Crystal & Symmetry & System & Functional & Remark & Result \\
\hline
cubic BN & - & C-on-N substitution complexed with an interstitial H atom, charge 0, Cs symmetry & RPBE at r2SCAN's lattice & - & d(H–C) at the defect 1.082 Å \\
amorphous InZnO_x (In/Zn = 1/5) & - & O atom (of a hydroxyl; neighbours Zn at 1.97 Å (which has 4 O), Zn at 2.01 Å (4 O), Zn at 2.06 Å (4 O); H at 1.006 Å; 1.01 Å from the defect) at interstitial H (charge +1; as a hydroxyl; nearest metals Zn at 2.2 Å, Zn at 2.3 Å, Zn at 2.4 Å, Zn at 2.5 Å and Zn at 2.6 Å) & r2SCAN & such values missed their lab check; a learned potential made the glass & ¹⁷O quadrupolar coupling constant C_Q -3.14 MHz; asymmetry η$_{Q}$ of the quadrupole coupling tensor 0.54 \\
amorphous InGaO_x (In/Ga = 3/1) & - & Ga atom (bonded to 5 O; to 6 O without the defect; 2.16 Å from the defect) at an O vacancy holding two H (charge 0; as two H on metals; the missing O was bonded to 3 In and 1 Ga; nearest metals In at 2.1 Å, Ga at 2.2 Å, In at 2.3 Å, In at 2.4 Å and In at 3.3 Å) & r2SCAN & not checked against measurements; a learned potential made the glass; with the core hole its sign may differ & Ga 1s XPS binding energy shift (initial-state approximation) referenced to the mean of all Ga sites in the defect-free film -0.09 eV; initial-state ΔBE(Ga 1s) vs. the same atom without the defect 0.43 eV \\
monoclinic HfO$_{2}$ & - & Sn-on-Hf substitution complexed with an interstitial Cu atom, in its lowest form at each charge & DD-r2SCAN & not checked against measurements & trace of the relaxation volume tensor for q = +2, E$_{F}$ at the VBM 6.1 Å³; relaxation volume for q = +2, E$_{F}$ at the CBM 8.6 Å³ \\
NiCl$_{2}$(10-14) slab with one more NiCl$_{2}$ unit & - & reaction Ni* + Cl* + H(Me2amd)(g) → Ni(Me2amd)* + HCl(g) (Me2amd = N,N'-dimethylacetamidinate) at the added Ni atom (originally bonded to 4 Cl), 1.44 nm² cell & RPBE//r2SCAN+rVV10 & not checked against measurements; its electronic state is in doubt & ΔE$_{rxn}$ for the ligand-uptake step 0.12 eV \\
an O vacancy with added N near the interface of Al2O3 on Al0.25Ga0.75N(0001) & - & 0.8 Å into the amorphous Al2O3 from interface 1, the Ga face, (0001), of Al0.25Ga0.75N against Al2O3 & r2SCAN & one site in one model; the same calculation in HSE06 missed its lab check & defect transition level (0/-1) above E$_{V}$ of Al$_{0.25}$Ga$_{0.75}$N 1.90 eV \\
the aqueous cleavage of the Zr-O bond of Zr(OH)3-OZr(OH)3 (a cluster model of ZrO2) by acid hydrolysis with H3O⁺ & - & 6 further explicit waters, etchant at 1 mol/L, hydrolysis & PBE0-D3(BJ)/SMD//B3LYP-D4 & this method missed its lab check; the change with temperature is unreliable; the metal has fewer neighbors than in many solids, so may react far more easily than its film; the metal may hold too few waters; ωB97M-V's barriers on metals are below measured ones; forms with a further bridge, which can be much lower, were left out & common logarithm of the transition-state theory (TST) rate per bond per second in 1 molar etchant at 80 °C 3.0; common logarithm of the transition-state theory (TST) rate per bond per second in 1 molar etchant at 160 °C 4.8 \\
wurtzite AlN & P63mc & Ca on Al's site next to Ca on Al's site, charge -1, spin 1/2, about Cs symmetry, nucleus: Ca with 5 N at 2.17 to 2.81 Å, part of the defect, 2.27 Å from the atom with the most spin & HSE06 & the isotropic part lacks core polarization & a$_{iso}$ for calcium-43 -0.19 MHz; anisotropic ⁴³Ca hyperfine constant b (A∥ = a + 2b) -2.11 MHz \\
isolated La atom dissolved in bond-switching-generated amorphous SiO$_{2}$ of standard density & - & charge 0, mean over cells' lowest sites & r2SCAN & the glass is a bond-switching model & atoms-in-molecules (AIM) charge on La 2.11 e; M$_{tot}$ 1 Bohr magnetons \\
AlEt3 adsorbed on Ge(100)-(2×1), with one OH and one H on each dimer, and every OH on the same side of the row & - & coverage 0.78 per nm², reacted: split into AlC4H11O (with OH from the surface, on O) and C2H5 (on Ge), 1 Al-C bond opened & r2SCAN+rVV10 & not checked against measurements; counts from the monomer, though the vapour can be largely dimers; other products may be lower & energy change on reactive adsorption of the gas-phase molecule (negative if exothermic) -2.89 eV \\
threefold-coordinated Si atom with one dangling bond and three O neighbours, near the interface between SiO$_{2}$ and Si$_{0.75}$Ge$_{0.25}$(001) strained to the Si lattice & - & 3.6 Å into the amorphous SiO2 from interface 2, total charge 0, reaction: Si• + HCl → Si-Cl + H & LC-ωPBE & one path at one site in one model; an end point may not be fully relaxed; not checked against measurements & energy of the separated products relative to the separated reactants -0.38 eV \\
single adsorbed silver atom on (110)-oriented copper strained 3% in biaxial tension & - & - & transition-state theory on RPBE with r2SCAN+rVV10's prefactor & not checked against measurements; the prefactor is assumed, and may be tenfold off & per-path rate constant for adatom exchange with a surface atom at 25 °C 53000 s⁻¹; per-path rate constant for adatom exchange with a surface atom at 100 °C 1.7e+06 s⁻¹; per-path rate constant for adatom exchange with a surface atom at 250 °C 8.6e+07 s⁻¹; per-path rate constant for adatom exchange with a surface atom at 400 °C 7.6e+08 s⁻¹ \\